Relaxed structures from a DFT study of Ir on Ga's site in GaAl7N8 (Cm)

They can include metastable forms and reference structures, such as a clean host or a free molecule. Learned potentials proposed many of the starting structures, and made any amorphous part.

A periodic cell (Al56Ga7IrN64, charge +3, atomic moments summing to 0.8 μB), relaxed in r2SCAN with forces of up to 0.12 eV/Å left:
128
Lattice="-10.0192 -6.2314 0.0014 10.0192 -6.2314 -0.0014 -0.0004 -6.2314 10.7936" pbc="T T T"
N -1.914 -9.342 0.002
Ir -9.868 -6.247 0.027
N -6.963 -6.234 0.009
Al -4.986 -6.232 0.002
N 3.108 -6.232 0.001
Al 5.003 -6.23 -0.002
N -1.909 -3.122 0.002
Al -2.5 -10.853 0.945
N 0.619 -10.863 0.901
Al 2.622 -10.881 0.928
Al -7.395 -7.817 0.93
N -4.422 -7.762 0.927
Al -2.521 -7.779 0.917
N 0.611 -7.822 0.928
Al 2.507 -7.775 0.913
Al 7.516 -7.846 0.942
N 5.65 -7.742 0.917
N -4.421 -4.701 0.926
Al -2.52 -4.686 0.918
Al 2.507 -4.691 0.914
N 5.65 -4.72 0.918
N 0.612 -4.646 0.93
N 0.601 -1.608 0.92
N -1.888 -10.899 2.708
N 3.114 -10.908 2.713
Al 5.025 -10.904 2.72
N -6.909 -7.786 2.715
Al -4.995 -7.79 2.722
N -1.906 -7.793 2.699
Al -0.009 -7.781 2.705
N 3.116 -7.784 2.696
Al 5.012 -7.781 2.707
N 8.129 -7.794 2.707
N -1.906 -4.669 2.699
Al -0.009 -4.682 2.707
N 3.116 -4.679 2.698
Al 5.012 -4.68 2.706
Al -0.022 -14.029 2.81
Al -0.02 -10.896 2.797
Al -2.497 -12.461 3.614
N 0.602 -12.46 3.597
Al 2.511 -12.461 3.612
Al -7.483 -9.359 3.609
N -4.414 -9.353 3.598
Al 7.502 -9.362 3.607
Al -2.517 -9.332 3.607
N 0.637 -9.339 3.552
Al 2.538 -9.336 3.606
N 5.606 -9.339 3.596
N -4.386 -6.231 3.567
Al -2.491 -6.231 3.601
N 0.594 -6.232 3.596
Al 2.502 -6.232 3.595
N 5.642 -6.23 3.559
N 0.636 -3.126 3.556
Ga -0.002 -15.577 5.404
N -1.895 -12.462 5.4
Al 0.007 -12.46 5.417
N 3.055 -12.463 5.4
Ga 5.007 -12.462 5.403
N -6.908 -9.347 5.403
Al -5.002 -9.346 5.403
N -1.949 -9.347 5.398
Ga -0.002 -9.347 5.401
N 3.111 -9.346 5.4
Al 5.017 -9.346 5.401
N 8.07 -9.346 5.398
N -1.901 -6.23 5.399
Al 0 -6.23 5.39
N 3.056 -6.23 5.395
Ga 5.008 -6.23 5.396
Al -2.503 -14.015 6.303
N 0.618 -13.991 6.319
Al 2.515 -14.023 6.304
Al -7.499 -10.9 6.295
N -4.393 -10.872 6.318
Al -2.502 -10.909 6.303
N 0.619 -10.931 6.318
Al 2.516 -10.901 6.304
N 5.624 -10.873 6.323
Al 7.509 -10.909 6.288
N -4.393 -7.82 6.325
Al -2.508 -7.785 6.288
Al 2.522 -7.792 6.293
N 5.626 -7.82 6.316
N 0.624 -7.747 6.321
N 0.622 -4.713 6.323
Al -0.035 -17.065 8.052
N -1.904 -14.016 8.101
Al -0.006 -14.002 8.086
N 3.113 -14.021 8.102
Al 5.01 -14.018 8.095
N -6.907 -10.893 8.097
Al -4.997 -10.896 8.088
N -1.902 -10.91 8.101
Al -0.004 -10.921 8.085
N 3.114 -10.905 8.101
Al 5.011 -10.907 8.096
N 8.117 -10.902 8.097
Al -0.027 -7.854 8.052
N -1.896 -7.792 8.096
N 3.112 -7.801 8.095
Al 5.021 -7.798 8.086
Al 7.507 -12.466 8.929
Al -2.508 -15.568 8.987
N 0.589 -15.573 8.992
Al 2.5 -15.568 8.983
Al -7.397 -12.463 8.965
N -4.443 -12.463 8.996
Al -2.526 -12.463 8.987
N 0.619 -12.462 8.963
Al 2.516 -12.463 8.993
N 5.628 -12.463 9.009
Al -2.505 -9.357 8.985
Al 2.502 -9.357 8.981
N 5.625 -9.351 8.958
N -4.392 -9.343 8.959
N 0.591 -9.349 8.991
N 0.645 -6.217 8.967
Al -0.033 -9.442 10.747
N 3.048 -15.568 10.79
Ga 5.017 -15.565 10.786
Al -0.038 -15.493 10.75
N -1.973 -12.463 10.791
Ga -0.019 -12.465 10.79
N 8.201 -12.463 10.79
N 3.045 -9.36 10.79
Ga 5.017 -9.361 10.787

A periodic cell (Al28Ga3IrN32, charge -2, atomic moments summing to 1.6 μB), relaxed in r2SCAN:
64
Lattice="-5.0094 -6.2314 -5.3961 5.0094 -6.2314 5.3961 -5.0098 -6.2314 5.3975" pbc="T T T"
Al -4.985 -7.757 -2.67
Al -7.495 -9.331 -1.791
N -4.357 -9.326 -1.812
Al -2.472 -9.316 -1.787
N -4.402 -6.206 -1.752
Al -2.504 -6.206 -1.78
Al -2.472 -3.096 -1.787
N -6.816 -12.437 0.016
Al -4.894 -12.437 0.008
N -6.952 -9.341 0.005
Ga -5.004 -9.345 0.004
N -1.889 -9.318 0.017
Al -4.982 -6.206 0.045
N -1.952 -6.205 0.026
Ga 0.005 -6.207 0.007
N -1.889 -3.094 0.017
N -2.119 -12.437 0.091
Al -7.515 -10.908 0.919
Al -2.471 -10.873 0.939
N -4.39 -7.774 0.903
Al -2.493 -7.773 0.932
N 0.626 -7.802 0.892
Al -2.493 -4.638 0.933
N 0.625 -4.611 0.893
N -4.378 -10.894 0.957
N 0.665 -10.784 1.034
N 0.665 -1.629 1.034
N -6.879 -13.979 2.731
Al -4.987 -13.989 2.719
N -1.877 -14.003 2.743
N -6.879 -10.896 2.731
Al -4.987 -10.885 2.719
N -1.877 -10.87 2.743
Al 0.024 -10.885 2.726
Al -5.007 -7.783 2.711
N -1.818 -7.793 2.704
Al 0.072 -7.775 2.689
N -1.818 -4.618 2.704
Al 0.072 -4.638 2.69
N -4.151 -6.205 3.136
N -4.383 -15.534 3.597
N -4.36 -12.438 3.572
Al -2.465 -12.437 3.611
N -4.383 -9.34 3.597
Al -2.486 -9.311 3.606
N 0.653 -9.317 3.584
Al -2.369 -6.205 3.587
N 0.649 -6.207 3.574
Al 2.632 -6.206 3.652
Ir -4.964 -6.206 4.956
Al -4.989 -15.633 5.406
N -1.886 -12.437 5.416
N -1.943 -9.302 5.401
Ga 0.006 -9.299 5.399
Al -4.988 -9.243 5.406
Al -2.5 -14.008 6.293
Al -2.501 -10.867 6.293
N 0.619 -10.869 6.299
Al 2.539 -7.77 6.335
Al -2.505 -7.735 6.316
N 0.632 -7.749 6.353
N -1.904 -14.022 8.072
N -1.904 -10.852 8.071
Al 0.003 -10.859 8.107

A periodic cell (Al28Ga3IrN32, charge -2, atomic moments summing to 1.6 μB), relaxed in r2SCAN:
64
Lattice="-5.0094 -6.2314 -5.3961 5.0094 -6.2314 5.3961 -5.0098 -6.2314 5.3975" pbc="T T T"
Al -5.012 -7.802 -2.705
N -4.414 -9.366 -1.811
Al -2.53 -9.342 -1.806
N -4.442 -6.246 -1.758
Al -2.54 -6.239 -1.785
Al -2.506 -3.123 -1.783
Al -0.052 -9.491 -0.032
N -6.971 -9.362 0.001
Ga -5.032 -9.357 0.007
N -1.969 -9.32 0.003
Ga -0.035 -6.27 0
N -1.993 -6.233 0.018
N -1.928 -3.138 0.02
Al -0.007 -3.094 0.026
Al -7.483 -10.933 0.926
Al -2.522 -10.897 0.894
N 0.576 -7.866 0.886
N -4.428 -7.78 0.924
Al -2.536 -7.792 0.92
Al -2.549 -4.68 0.937
N 0.577 -4.681 0.89
N -4.435 -10.921 0.956
N 0.667 -1.732 1.018
N 0.713 -10.778 1.053
N -6.915 -14.009 2.726
Al -5.027 -14.03 2.715
N -1.91 -14.037 2.718
N -6.903 -10.921 2.741
Al -5.019 -10.916 2.726
N -1.912 -10.909 2.705
Al -0.003 -10.922 2.726
Al -5.022 -7.806 2.715
N -1.881 -7.825 2.693
Al 0.005 -7.828 2.675
N -1.885 -4.665 2.707
Al 0.003 -4.673 2.681
N -4.249 -6.283 3.364
N -4.411 -15.558 3.585
Al -2.525 -15.591 3.602
N -4.394 -12.474 3.563
Al -2.499 -12.476 3.594
N -4.43 -9.364 3.607
Al -2.527 -9.351 3.591
N 0.615 -9.356 3.592
Al -2.432 -6.251 3.601
N 0.556 -6.249 3.55
Al 2.489 -6.213 3.589
Ir 4.776 -5.997 5.191
N -1.932 -12.478 5.403
Al -0.022 -12.467 5.441
N -1.969 -9.355 5.378
Ga -0.031 -9.368 5.422
N 2.716 -6.265 5.42
N -1.856 -6.247 5.409
Al 0.07 -6.246 5.398
Al -2.546 -14.047 6.293
Al -2.546 -10.904 6.275
Al -2.534 -7.791 6.309
N 0.575 -7.796 6.346
Al 2.474 -7.831 6.329
N 0.568 -10.938 6.358
N -1.926 -14.029 8.091
N -1.977 -10.884 8.051
Al -0.062 -10.945 8.227

A periodic cell (Al28Ga3IrN32, charge -2, atomic moments summing to 1.6 μB), relaxed in r2SCAN with forces of up to 0.35 eV/Å left:
64
Lattice="-5.0094 -6.2314 -5.3961 5.0094 -6.2314 5.3961 -5.0098 -6.2314 5.3975" pbc="T T T"
Al -5.014 -7.809 -2.637
Al -7.52 -9.368 -1.784
N -4.383 -9.383 -1.758
Al -2.49 -9.341 -1.787
Al -2.495 -6.247 -1.784
Al -2.488 -3.131 -1.799
N -4.392 -6.25 -1.75
N -6.834 -12.472 0.014
N -2.132 -12.384 -0.049
N -6.959 -9.362 0.015
N -1.899 -9.323 0.017
Ga -0.002 -6.262 0.004
Al -4.991 -6.24 0.042
N -1.954 -6.244 0.022
N -1.913 -3.164 0.002
Al -0.003 -3.146 -0.003
Ga -5.015 -9.36 0.051
Ir 0.038 -0.435 0.241
Al -7.532 -10.939 0.904
Al -2.49 -10.886 0.909
N 0.64 -10.79 0.937
Al -2.514 -7.795 0.934
N 0.624 -7.83 0.92
Al -2.504 -4.683 0.928
N 0.615 -4.705 0.913
N -4.391 -10.931 0.957
N -4.402 -7.769 0.964
N 0.838 -2.003 1.184
N -6.842 -14.015 2.741
Al -4.953 -14.023 2.701
N -1.907 -14.049 2.748
Al 0.016 -10.957 2.66
N -6.897 -10.929 2.714
Al -4.998 -10.922 2.712
N -1.886 -10.914 2.71
N -1.888 -7.804 2.717
Al 0.011 -7.81 2.697
N -1.88 -4.672 2.712
Al 0.014 -4.674 2.704
Al -5.001 -7.766 2.795
N 0.637 -9.368 3.547
N -4.347 -6.183 3.467
N -4.409 -15.576 3.6
N -4.364 -12.468 3.573
Al -2.473 -12.472 3.604
N -4.39 -9.386 3.6
Al -2.488 -9.363 3.602
Al -2.498 -6.234 3.627
N 0.593 -6.246 3.568
Al 2.502 -6.217 3.574
Al -5.001 -15.595 5.398
N -1.89 -12.475 5.412
N -1.89 -9.371 5.38
Ga 0.055 -9.35 5.389
Al 0.09 -6.237 5.4
Al -2.494 -14.036 6.312
Al -2.503 -10.902 6.293
N 0.62 -10.933 6.325
Al -2.403 -7.813 6.322
N 0.668 -7.775 6.327
Al 2.637 -7.745 6.275
N -1.899 -14.026 8.106
N -1.903 -10.886 8.079
Al 0.002 -10.9 8.11

A periodic cell (Al28Ga3IrN32, charge -4), relaxed in r2SCAN with forces of up to 0.14 eV/Å left:
64
Lattice="-5.0094 -6.2314 -5.3961 5.0094 -6.2314 5.3961 -5.0098 -6.2314 5.3975" pbc="T T T"
Al -5.037 -7.707 -2.85
N -4.376 -9.343 -1.854
Al -7.51 -9.415 -1.785
Al -2.485 -9.362 -1.816
N -4.387 -6.26 -1.764
Al -2.491 -6.279 -1.799
Al -2.493 -3.177 -1.817
N -6.931 -9.391 -0.007
Ga -4.996 -9.354 -0.02
N -1.89 -9.361 -0.001
Al -4.993 -6.271 0.021
N -1.948 -6.289 0.012
N -1.968 -3.254 -0.018
Al -0.043 -2.914 -0.029
Al -7.457 -10.98 0.893
Al -2.472 -10.918 0.91
N -4.4 -7.792 0.937
Al -2.512 -7.833 0.927
N 0.623 -7.835 0.86
Al -2.515 -4.739 0.923
N 0.612 -4.618 0.856
N -4.401 -10.876 0.97
N 0.757 -10.765 0.982
N 0.959 -1.78 1.035
Al 0.02 -10.999 2.616
Al 0.034 -7.841 2.649
Al 0.033 -4.657 2.644
Al -4.923 -14.066 2.716
N -6.798 -14.041 2.75
N -6.864 -10.969 2.719
Al -4.982 -10.912 2.717
N -1.891 -10.925 2.723
N -1.849 -7.853 2.69
N -1.851 -4.691 2.691
N -1.947 -14.095 2.788
Al -5.002 -7.771 2.814
N 0.583 -6.254 3.45
N -4.216 -6.243 3.384
N 0.637 -9.39 3.53
Al 2.524 -6.262 3.534
N -4.394 -15.634 3.602
N -4.354 -12.478 3.558
Al -2.468 -12.499 3.595
N -4.376 -9.379 3.592
Al -2.486 -9.372 3.604
Al -2.414 -6.269 3.617
N 2.482 -6.182 5.32
Al -4.981 -15.671 5.397
Ga -5.004 -12.456 5.393
N -1.897 -12.485 5.405
N -1.851 -9.39 5.364
Ga 0.08 -9.393 5.376
N -1.704 -6.251 5.383
Al 0.318 -6.244 5.369
Ir 4.632 -6.594 5.561
Al -2.499 -14.072 6.27
N 0.613 -10.978 6.318
Al -2.506 -10.892 6.27
Al -2.292 -7.798 6.296
N 0.652 -7.848 6.35
Al 2.659 -7.801 6.272
N -1.91 -14.078 8.051
Al 0.029 -10.979 8.134
N -1.885 -10.916 8.057

A periodic cell (Al56Ga7IrN64, charge -3, atomic moments summing to 0.7 μB), relaxed in r2SCAN:
128
Lattice="-10.0192 -6.2314 0.0014 10.0192 -6.2314 -0.0014 -0.0004 -6.2314 10.7936" pbc="T T T"
Al 0.035 -9.426 0.001
Ga -4.98 -9.346 0
N -1.885 -9.328 0.007
Ga -4.98 -3.117 0
N -1.885 -3.136 0.007
Al 0.034 -3.038 0
Ir 9.527 -6.232 0.231
Al -2.44 -10.928 0.929
Al 2.561 -10.925 0.892
Al -7.458 -7.77 0.894
Al -2.467 -7.794 0.904
N 0.646 -7.826 0.901
Al 2.554 -7.785 0.884
Al 7.579 -7.768 0.927
N -4.357 -7.747 0.924
N -4.357 -4.716 0.924
Al -2.467 -4.67 0.904
Al 2.554 -4.678 0.883
N 0.646 -4.637 0.901
N 0.767 -10.791 0.973
N 5.621 -7.818 0.969
N 5.621 -4.645 0.969
N 0.767 -1.672 0.972
Al -0.041 -13.927 2.599
Al -0.041 -11 2.599
Al -5.012 -10.893 2.71
N 3.164 -10.923 2.708
N -6.855 -7.773 2.709
Al -4.979 -7.782 2.7
N -1.877 -7.793 2.703
Al 0.034 -7.82 2.681
N 3.103 -7.795 2.708
Al 5.007 -7.803 2.709
Al -4.979 -4.682 2.7
N -1.877 -4.671 2.703
N 3.104 -4.669 2.708
Al 0.033 -4.644 2.681
N -1.948 -10.878 2.773
N 8.071 -7.817 2.772
N 0.609 -9.391 3.541
N 0.609 -3.074 3.541
Al -2.507 -12.463 3.609
N 0.611 -12.464 3.625
Al 2.498 -12.464 3.58
Al 2.499 -9.375 3.573
N 5.601 -9.362 3.611
Al 7.503 -9.36 3.609
Al -7.52 -9.321 3.575
N -4.418 -9.333 3.612
Al -2.516 -9.335 3.61
N -4.347 -6.232 3.562
Al -2.454 -6.232 3.59
N 0.592 -6.232 3.585
Al 2.493 -6.232 3.588
N 5.609 -6.232 3.572
N -1.906 -12.463 5.416
Al 0.004 -12.463 5.39
N 3.059 -12.463 5.392
Ga 0 -9.357 5.366
N -6.921 -9.349 5.391
Al -5.017 -9.349 5.392
N -1.959 -9.346 5.403
N 3.098 -9.346 5.389
Al 5.002 -9.345 5.39
N 8.061 -9.348 5.401
Ga -5.01 -6.231 5.385
N -1.898 -6.232 5.394
Al 0.017 -6.231 5.401
N 3.044 -6.232 5.399
Ga 4.997 -6.231 5.404
Ga 0 -3.105 5.366
Al -2.49 -14.022 6.308
N 0.612 -13.983 6.318
Al 2.5 -14.026 6.295
Al -7.528 -10.902 6.315
N -4.387 -10.87 6.318
Al -2.49 -10.904 6.308
N 0.612 -10.942 6.317
Al 2.499 -10.9 6.294
N 5.622 -10.865 6.297
Al 7.521 -10.903 6.29
N -4.397 -7.829 6.298
Al -2.498 -7.792 6.291
N 0.605 -7.782 6.293
Al 2.491 -7.793 6.314
N 5.632 -7.824 6.316
N 0.605 -4.681 6.293
Al -4.985 -14.025 8.101
N -1.877 -14.021 8.1
Al 0.029 -14.026 8.104
N 3.104 -14.041 8.081
N -6.866 -10.894 8.089
Al -4.985 -10.9 8.101
N -1.877 -10.906 8.1
Al 0.029 -10.9 8.103
N 3.104 -10.886 8.08
Al 4.998 -10.892 8.072
N 8.12 -10.899 8.059
Al -5.021 -7.803 8.073
N -1.9 -7.797 8.06
Al 0.011 -7.752 8.121
N 3.153 -7.801 8.087
Al 0.011 -4.711 8.121
N 0.718 -6.232 8.779
N 0.66 -12.463 8.949
N 5.538 -12.463 8.88
Al 7.479 -12.463 8.9
N 5.661 -9.352 8.945
N -4.358 -9.342 8.946
Al -2.461 -15.595 9.004
N 0.607 -15.582 8.98
Al 2.505 -15.595 8.99
Al -7.508 -12.463 8.994
N -4.374 -12.463 8.983
Al -2.475 -12.463 8.991
Al 2.577 -12.463 9.005
Al -2.461 -9.331 9.004
N 0.608 -9.344 8.979
Al 2.505 -9.332 8.989
N 7.474 -12.463 10.685
N 3.102 -15.582 10.772
N -6.834 -12.463 10.775
Al -4.96 -12.463 10.787
N -1.927 -12.464 10.791
Ga 0.038 -12.463 10.792
N 3.193 -12.463 10.791
Al 5.254 -12.463 10.784
N 3.102 -9.344 10.771

A periodic cell (Al56Ga7IrN64, charge -3, atomic moments summing to 0.8 μB), relaxed in r2SCAN:
128
Lattice="-10.0192 -6.2314 0.0014 10.0192 -6.2314 -0.0014 -0.0004 -6.2314 10.7936" pbc="T T T"
Al 0.035 -9.37 0.015
N -6.854 -6.222 0.005
Al -4.977 -6.228 0.003
Ga 0.012 -6.219 -0.001
N 3.15 -6.223 0.003
Al 5.106 -6.232 0.001
Ga -4.973 -3.108 0.013
Ir -0.113 -0.52 0.082
Al -2.478 -10.889 0.9
Al 2.487 -10.91 0.905
Al -7.41 -7.791 0.923
N -4.366 -7.755 0.929
Al -2.474 -7.798 0.904
N 0.632 -7.796 0.915
Al 2.527 -7.784 0.895
N 5.665 -7.771 0.932
Al 7.679 -7.75 0.851
N -4.385 -4.72 0.939
Al -2.497 -4.694 0.911
N 0.606 -4.651 0.897
Al 2.497 -4.654 0.887
N 5.625 -4.676 0.946
N 0.689 -10.729 0.994
N 0.879 -1.929 1.178
Al -0.023 -13.982 2.684
Al -5.018 -10.896 2.7
N -1.898 -10.904 2.709
Al 0.017 -10.935 2.652
N 3.137 -10.914 2.717
N -6.822 -7.772 2.744
Al -4.958 -7.786 2.717
N -1.882 -7.799 2.704
Al 0.029 -7.803 2.695
N 3.117 -7.785 2.704
Al 5.032 -7.791 2.683
N 8.086 -7.808 2.746
Al -5.001 -4.682 2.706
N -1.888 -4.675 2.707
N 3.098 -4.662 2.702
Al 0.022 -4.646 2.683
Al -2.497 -12.467 3.586
N 0.611 -12.457 3.628
Al 2.505 -12.466 3.592
N -4.395 -9.354 3.607
Al -2.49 -9.36 3.595
N 0.616 -9.351 3.59
Al 2.508 -9.354 3.591
N 5.594 -9.353 3.605
Al 7.5 -9.353 3.593
Al -7.525 -9.32 3.587
N -4.347 -6.227 3.571
Al -2.455 -6.232 3.601
N 0.588 -6.231 3.606
Al 2.489 -6.226 3.591
N 5.618 -6.224 3.564
N 0.605 -3.11 3.608
N -1.91 -12.463 5.398
Al 0.003 -12.46 5.394
N 3.059 -12.461 5.403
Al -5.01 -9.35 5.393
N -1.96 -9.355 5.397
N -6.913 -9.348 5.4
Ga 0.003 -9.332 5.42
N 3.097 -9.337 5.407
Al 5.001 -9.341 5.395
N 8.046 -9.346 5.399
Ga 10.004 -9.343 5.401
Ga -5.011 -6.232 5.392
N -1.9 -6.233 5.405
Al 0.014 -6.236 5.43
N 3.037 -6.231 5.402
Ga 4.99 -6.232 5.395
Al -2.503 -14.017 6.302
N 0.611 -13.979 6.326
Al 2.503 -14.024 6.303
Al -7.527 -10.897 6.318
N -4.397 -10.876 6.318
Al -2.5 -10.911 6.302
N 0.613 -10.947 6.317
Al 2.501 -10.899 6.305
N 5.62 -10.867 6.307
Al 7.515 -10.905 6.296
N -4.398 -7.827 6.307
Al -2.497 -7.795 6.302
Al 2.471 -7.786 6.335
N 5.621 -7.818 6.319
N 0.608 -4.681 6.312
N 0.587 -7.763 6.368
Al 0 -17.124 8.105
Al -5.004 -14.02 8.105
N -1.889 -14.016 8.092
Al 0.015 -14.015 8.104
N 3.11 -14.028 8.09
N -6.887 -10.895 8.097
Al -5.006 -10.905 8.102
N -1.892 -10.92 8.087
Al 0.016 -10.916 8.096
N 3.122 -10.899 8.086
Al 5.012 -10.9 8.087
N 8.117 -10.893 8.067
Al -5.011 -7.796 8.089
N -1.937 -7.802 8.079
N 3.13 -7.789 8.107
Al -0.026 -7.757 8.264
N 0.673 -6.159 8.818
N 5.57 -12.462 8.944
N -4.388 -9.352 8.945
N 5.659 -9.346 8.941
Al -2.467 -15.586 8.996
N 0.602 -15.557 8.989
Al 2.505 -15.584 8.998
Al -7.531 -12.453 9.019
N -4.394 -12.463 8.99
Al -2.496 -12.464 8.991
N 0.644 -12.469 8.951
Al 2.548 -12.46 9.002
Al 7.499 -12.457 8.956
Al -2.495 -9.356 8.999
N 0.631 -9.405 8.96
Al 2.503 -9.346 8.992
N 7.81 -12.375 10.718
Ga -4.977 -15.584 10.785
N -1.885 -15.559 10.792
N 3.093 -15.574 10.784
N -1.951 -12.481 10.787
N -1.962 -9.433 10.781
N 3.123 -9.354 10.766
Al -0.031 -9.227 10.758

A periodic cell (Al28Ga3IrN32, charge -3, atomic moments summing to 0.8 μB), relaxed in r2SCAN with forces of up to 0.26 eV/Å left:
64
Lattice="-5.0094 -6.2314 -5.3961 5.0094 -6.2314 5.3961 -5.0098 -6.2314 5.3975" pbc="T T T"
Al -5.035 -7.815 -2.608
Al -7.526 -9.363 -1.773
Al -2.511 -9.326 -1.793
Al -2.517 -6.25 -1.789
Al -2.502 -3.132 -1.798
N -4.396 -9.393 -1.71
N -4.41 -6.252 -1.718
Al -4.784 -12.457 0.001
N -6.674 -12.428 -0.012
N -2.251 -12.423 -0.023
N -6.972 -9.359 0.03
N -1.901 -9.322 0.016
Ga -0.018 -6.279 0.004
N -1.971 -6.248 0.023
N -1.925 -3.165 0.002
Al -0.025 -3.165 0.002
Ga -5.03 -9.364 0.086
Al -5.01 -6.234 0.061
Al -7.533 -10.993 0.889
Al -2.478 -10.896 0.914
N 0.642 -10.759 0.937
Al -2.53 -7.797 0.941
N 0.613 -7.837 0.924
Al -2.518 -4.684 0.935
N 0.601 -4.739 0.903
N -4.37 -10.9 0.996
N -4.416 -7.757 0.988
N 0.741 -2.15 1.273
N -6.877 -14.003 2.722
Al -4.993 -14.022 2.689
Al 0.019 -10.972 2.656
N -6.912 -10.931 2.721
Al -5.015 -10.923 2.719
N -1.884 -10.918 2.721
N -1.898 -7.807 2.719
Al 0 -7.809 2.701
N -1.885 -4.659 2.711
Al 0.01 -4.664 2.701
N -1.917 -14.041 2.758
Al -4.991 -7.754 2.833
N -4.332 -6.154 3.468
N 0.608 -6.247 3.525
N -4.417 -15.562 3.603
N -4.381 -12.475 3.572
Al -2.488 -12.469 3.613
N -4.402 -9.395 3.608
Al -2.502 -9.361 3.611
N 0.623 -9.37 3.555
Al 2.507 -6.219 3.586
Al -2.48 -6.233 3.671
Al -5.008 -15.587 5.394
N -1.908 -12.467 5.426
N -1.93 -9.343 5.39
Ga 0.006 -9.336 5.396
Ir -4.672 -6.66 5.677
Al -2.505 -14.037 6.327
Al -2.525 -10.88 6.304
N 0.604 -10.924 6.327
N 0.67 -7.807 6.346
Al 2.616 -7.763 6.291
Al -2.543 -7.719 6.275
N -1.892 -14.027 8.118
N -1.907 -10.88 8.091
Al -0.002 -10.884 8.113

A periodic cell (Al28Ga3IrN32, charge +3, net moment 1 μB), relaxed in HSE06:
64
Lattice="-5.0094 -6.2314 -5.3961 5.0094 -6.2314 5.3961 -5.0098 -6.2314 5.3975" pbc="T T T"
Al -5.038 -7.798 -2.599
Al -7.519 -9.361 -1.801
N -4.384 -9.351 -1.842
Al -2.494 -9.349 -1.806
N -4.41 -6.235 -1.805
Al -2.498 -6.235 -1.797
Al -2.494 -3.12 -1.806
Ir -9.893 -12.466 0.045
N -6.951 -12.466 0.01
N -6.961 -9.349 -0.002
Ga -4.999 -9.348 -0.005
N -1.912 -9.347 -0.002
Al -5.01 -6.235 0.012
N -1.95 -6.235 -0.003
Ga -0.007 -6.235 -0.003
N -1.912 -3.123 -0.002
Al -7.399 -10.888 0.92
N -4.382 -10.947 0.908
Al -2.507 -10.851 0.941
N 0.591 -10.878 0.883
N -4.394 -7.757 0.926
Al -2.501 -7.781 0.907
N 0.616 -7.826 0.924
Al -2.501 -4.689 0.907
N 0.616 -4.644 0.924
N 0.591 -1.592 0.883
N -6.905 -14.022 2.703
Al -4.994 -14.006 2.699
N -1.896 -14.029 2.705
N -6.905 -10.911 2.703
Al -4.994 -10.927 2.699
N -1.896 -10.903 2.705
Al -5.044 -7.857 2.661
N -1.897 -7.795 2.701
Al 0.008 -7.796 2.699
N -1.897 -4.675 2.701
Al 0.008 -4.674 2.699
Al -0.029 -10.903 2.798
Al 2.497 -6.235 3.53
N -4.415 -15.579 3.588
N -4.386 -12.466 3.564
Al -2.499 -12.466 3.607
N -4.415 -9.354 3.588
Al -2.51 -9.34 3.595
N 0.626 -9.35 3.554
N -4.382 -6.235 3.61
Al -2.401 -6.235 3.577
N 0.607 -6.235 3.604
Al -5.049 -15.487 5.342
Al -5.049 -9.446 5.341
N -1.9 -12.466 5.395
N -1.952 -9.352 5.395
Ga 0.01 -9.354 5.391
Al 0.014 -6.235 5.39
N 3.197 -6.235 5.388
Al -2.501 -14.014 6.29
Al -2.501 -10.919 6.29
N 0.615 -10.944 6.322
Al 2.502 -7.85 6.337
Al -2.39 -7.813 6.317
N 0.627 -7.754 6.304
N -1.903 -14.024 8.095
N -1.903 -10.908 8.095
Al -0.035 -10.844 8.058

A periodic cell (Al28Ga3IrN32, charge +2), relaxed in HSE06:
64
Lattice="-5.0094 -6.2314 -5.3961 5.0094 -6.2314 5.3961 -5.0098 -6.2314 5.3975" pbc="T T T"
Al -5.04 -7.798 -2.629
Al -7.52 -9.356 -1.801
N -4.382 -9.349 -1.841
Al -2.49 -9.347 -1.803
N -4.415 -6.235 -1.805
Al -2.502 -6.235 -1.801
Al -2.491 -3.123 -1.803
Ga -5.001 -9.351 -0.006
N -6.955 -9.346 -0.002
N -1.909 -9.347 0.001
Al -0.03 -9.285 -0.031
Al -5.006 -6.235 0.006
N -1.952 -6.235 -0.002
Ga -0.007 -6.235 -0.003
Al -0.029 -3.185 -0.031
N -1.909 -3.122 0
Al -7.442 -10.881 0.923
N -4.385 -10.947 0.911
Al -2.494 -10.879 0.921
N 0.614 -10.862 0.925
N -4.393 -7.76 0.921
Al -2.499 -7.787 0.904
N 0.617 -7.824 0.924
Al -2.5 -4.682 0.904
N 0.617 -4.646 0.924
N 0.614 -1.608 0.925
N -6.899 -14.021 2.704
Al -4.993 -14.011 2.701
N -1.905 -14.029 2.706
N -6.899 -10.911 2.704
Al -4.993 -10.922 2.701
N -1.905 -10.904 2.706
Al -5.04 -7.849 2.662
N -1.893 -7.799 2.699
Al 0.012 -7.797 2.701
N -1.893 -4.671 2.699
Al 0.012 -4.673 2.701
Al -0.03 -10.903 2.767
N -4.385 -6.235 3.547
N -4.417 -15.583 3.596
N -4.385 -12.466 3.566
Al -2.497 -12.466 3.605
N 0.628 -9.352 3.555
N -4.417 -9.35 3.596
Al -2.511 -9.345 3.596
Al -2.419 -6.235 3.563
N 0.603 -6.235 3.608
Al 2.505 -6.235 3.563
N -1.898 -12.466 5.398
N -1.946 -9.355 5.394
Ga 0.009 -9.35 5.39
Ir -4.845 -6.235 5.397
N -1.965 -6.235 5.4
Al 0.001 -6.235 5.397
N 3.166 -6.235 5.398
Al -2.499 -14.015 6.294
Al -2.499 -10.918 6.294
N 0.617 -10.941 6.317
Al -2.433 -7.82 6.319
N 0.624 -7.754 6.307
Al 2.515 -7.822 6.317
N -1.905 -14.024 8.097
N -1.905 -10.909 8.097
Al -0.03 -10.852 8.058
